DFT results

Compound  System  Functional  Remark  (E_final − E_initial)/A [meV/Å^2]
vertical stack of monolayer SnSe2 (top) and polar monolayer CuBiP2Se6 (bottom)  polar dipole away from SnSe2 → toward SnSe2, √3×√3 on 1×1 rotated 30°, polar layer strained  optB86b-vdW  not checked against measurements; sensitive to the choice of valence shells  -0.39